Calculated properties

r²SCAN+rVV10 predicts that the reaction C5H5* + H* → CpH (ligand's removal by adsorbed hydrogen; following CpH → C5H5* + H*) on bare Ir(111) (1.02 nm² cell) (remark: not checked against measurements) has a ΔE_rxn (separated products) of 2.95 eV, a ΔE_rxn (adsorbed products, before desorption) of 0.62 eV and an E_des of the gaseous product of 2.33 eV.
r²SCAN+rVV10//rev-vdW-DF2 predicts that H loss from cyclo[C(CH3)CH2CH2CH2CH2CH2]* to the surface, giving cyclo[C(CH3)CH2CH2CH2CH2CH]* + H*, on Mo(110) (remark: not checked against measurements) has a reaction energy for separately adsorbed reactants and products of -0.87 eV.
r²SCAN+rVV10 gives the reaction Ru(tmm)(CO)3 → Ru(tmm)(CO)2* + CO (Ru(tmm)(CO)3 = tricarbonyl(trimethylenemethane)ruthenium) at a full inhibitor layer of trimethoxy(propyl)silane (bound by Si(nPr)(OMe)3 + H* → SiC5H13O2* + CH4O; 1.8 per nm²) on TiN(111) surface with a full O monolayer at bulk-continuation N sites, one in three O present as O-H (slab cell with a surface area of 1.62 nm²) (remark: not checked against measurements; the separated products may be too high) a reaction energy between isolated reactants and isolated products of 1.42 eV.
rev-vdW-DF2//r²SCAN+rVV10 gives the reaction [C2H3O2]* + Mo(cht)(CO)3 → [C2H3O2]Mo(cht)(CO)2* + CO (Mo(cht)(CO)3 = tricarbonyl(cycloheptatriene)molybdenum) at a full inhibitor layer of acetic acid (bound by AcOH + NH2* → C2H3O2* + NH3; 4.3 per nm²), less one molecule per cell, on a-Si3N4 with 4.3 NH2/nm² and 4.3 NH/nm² (slab cell with a surface area of 1.16 nm²) (remark: not checked against measurements; its edge-sharing tetrahedra may be unusually reactive; one patch of a glass that a learned potential made; the separated products may be too high; the slab has a lower form) a reaction energy between isolated reactants and isolated products of 1.10 eV.
RPBE//rev-vdW-DF2 gives breakdown of CoH(PF2)(PF3) already adsorbed on Al/Co-terminated CoAl(110) into CoH(PF3)* and PF2* (remark: this method puts whole depositions too far uphill; a ligand is bound by another atom than usual; the program warned about an electronic state) a reaction energy for separately adsorbed reactants and products of 0.17 eV.
r²SCAN+rVV10//rev-vdW-DF2 predicts that the reaction CH2OH* → CHOH* + H* on Ru/Si-terminated CsCl-type RuSi(110) (remark: not checked against measurements) has a reaction energy for separately adsorbed reactants and products of 0.13 eV.
rev-vdW-DF2 predicts that the reaction Ti(CH3CH(CH3)O)3* → Ti(CH3CH(CH3)O)2* + CH3CH(CH3)O* on Al-terminated γ-TiAl(110) (remark: this method puts whole depositions too far uphill) has a reaction energy for separately adsorbed reactants and products of 0.49 eV.
r²SCAN+rVV10 predicts that the reaction BuCCH → C6H9* + H* (by C-H scission, opening one of the surface's Si-O bonds; BuCCH = 1-hexyne) on amorphous SiO2 surface bearing 4.1 OH groups per nm² (slab cell with a surface area of 1.45 nm²) (remark: not checked against measurements; one patch of a glass that a learned potential made; the slab has a lower form) has a ΔEr for forming the adsorbed products from the non-interacting reactants, with the surface annealed of -0.35 eV.
optB88-vdW//rev-vdW-DF2 predicts that NH3_ads + I_ads → NH2_ads + HI_ads on the Si termination of hexagonal MoSi2(10-11) (remark: not checked against measurements; the surface itself rearranges) has a reaction energy for separately adsorbed reactants and products of 0.87 eV.
r²SCAN+rVV10//rev-vdW-DF2 predicts that the elementary step H2O(ads) + Cl(ads) → HCl(ads) + OH(ads) on the Si-terminated (10-12) surface of NbSi2 (remark: not checked against measurements) has a reaction energy for separately adsorbed reactants and products of 0.49 eV.
rev-vdW-DF2 gives the step in which adsorbed CH3CHC(O)CHC and adsorbed O react to give adsorbed CH3CC(O)CHC and adsorbed OH on Ru(0001) (remark: not checked against measurements) a reaction energy for separately adsorbed reactants and products of 0.93 eV.
r²SCAN+rVV10 gives the reaction Br* + H* → HBr(g) (recombinative desorption) at two bonded surface atoms (Si-Br and Si-H) on otherwise hydrogen-covered silicon (110) surface (lateral cell area of 1.25 nm²) (remark: not checked against measurements) a ΔE_rxn (separated products) of 3.17 eV, a ΔE_rxn (adsorbed products, before desorption) of 2.81 eV and an E_des of the gaseous product of 0.36 eV.
optB88-vdW//rev-vdW-DF2 predicts that the reaction RhF6* + SiCl3* → RhF5* + SiCl3F* on Si-terminated MnP-type RhSi(011) (axes b < a < c) (remark: this method puts whole depositions too far uphill) has a reaction energy for separately adsorbed reactants and products of -1.66 eV.
r²SCAN+rVV10 predicts that the reaction aniline → aniline* (which only swaps a proton with the surface) on amorphous HfO2 surface bearing 6.7 OH groups per nm² (slab cell with a surface area of 1.19 nm²) (remark: not checked against measurements; one patch of a glass that a learned potential made; other bonds change too; the step only swaps a proton, and leaves the molecule whole) has a reaction energy from the separated reactants to the adsorbed products of -1.37 eV.
optB88-vdW//rev-vdW-DF2 predicts that the reaction ScCl3* + AlCl2* → AlCl3* + ScCl2* on Al/Sc-terminated Al3Sc(111) (remark: this method puts whole depositions too far uphill) has a reaction energy for separately adsorbed reactants and products of 0.90 eV.
r²SCAN+rVV10 gives the reaction SbH3(g) → SbH2* + H* (dissociative adsorption; SbH2 goes to the Ge atom and H to the Si atom) at neighbouring atoms of two dimers in one row (bare Si and bare Ge) on clean Si(001)-(2×1) (lateral cell area of 2.36 nm²) (remark: not checked against measurements) an E_rxn (product vs. separated reactants) of -2.24 eV.
optB88-vdW//rev-vdW-DF2 predicts that the W(110) surface reaction step WF6(s) + BH2(s) → WF5(s) + BH2F(s), with (s) denoting an adsorbed surface species (remark: this method puts whole depositions too far uphill; an adsorbed state has a lower form, perhaps behind a barrier) has a reaction energy for separately adsorbed reactants and products of -1.64 eV.
optB88-vdW//rev-vdW-DF2 predicts that dissociation of adsorbed SiFCH3 into SiCH3* and F* on Si-terminated C54 TiSi2(111) (remark: not checked against measurements) has a reaction energy for separately adsorbed reactants and products of 0.34 eV.
r²SCAN+rVV10 gives the reaction O-[C3H9Si]* + HfCl4 → O-HfCl3* + [C3H9Si]Cl at a full inhibitor layer of (dimethylamino)trimethylsilane (bound by SiMe3(NMe2) + H* → SiC3H9* + C2H7N; 2.7 per nm²) on a-MoO3 surface (4.1 OH nm⁻²) representing the native oxide of molybdenum (slab cell with a surface area of 1.46 nm²) (remark: not checked against measurements; one patch of a glass that a learned potential made) a reaction energy from the separated reactants to the adsorbed products of 0.45 eV and a reaction energy between isolated reactants and isolated products of 0.12 eV.
PBE0-D3(BJ) on r²SCAN+rVV10 geometries gives the reaction Si-F + HCl → Si-Cl + HF of one molecule with one Si-F bond in fluorosilicate glass (SiOF) with 7% F (modelled as Si36F8O68) (at one 1.58 Å bond picked as typical, with the attacked Si bonded to F at 1.58, O at 1.60, O at 1.60 and O at 1.63 Å, and the leaving F to 1 Si) (remark: the same calculation in r2SCAN+rVV10 missed its lab check on reaction energies; the glass is a bond-switching model) an overall reaction energy from the separated molecule and glass to the reacted glass and gaseous by-product (negative if exothermic) of 0.49 eV.
RPBE//rev-vdW-DF2 predicts that splitting of chemisorbed SiBr2I into adsorbed SiBr2 and an iodine adatom on Si-terminated WSi2(112) with the tetragonal structure (remark: not checked against measurements) has a reaction energy for separately adsorbed reactants and products of -0.37 eV.
optB88-vdW//rev-vdW-DF2 predicts that the surface reaction RhCl(PF3)_ads → RhCl_ads + PF3_ads over Rh(111) (remark: this method puts whole depositions too far uphill) has a reaction energy for separately adsorbed reactants and products of 0.20 eV.
PBE0-D3(BJ) on r²SCAN+rVV10 geometries gives the reaction P=O + H2O → P(OH)-OH of one molecule with one P=O bond in BPSG (Si28B6P4O75 model, Si:B:P = 14:3:2) (at an individual P=O group chosen for a low-lying transition state, bond distance 1.45 Å, target P bearing 4 O, the group's O linked to 1 P) (remark: the same calculation in r2SCAN+rVV10 missed its lab check on reaction energies; the glass is a bond-switching model) a reaction energy relative to the gas-phase molecule and the pristine glass (negative = exothermic) of 0.37 eV.
RPBE//r²SCAN+rVV10 gives the etch step COF2(g) → COF (on 1 O and 1 Ti) + F (on 1 Ti) (COF2 breaking its C-F bond) on bare tetragonal SrTiO3(001), TiO2-ended (1.21 nm² cell) (remark: not checked against measurements) a product energy with respect to the separated reactants of -2.01 eV.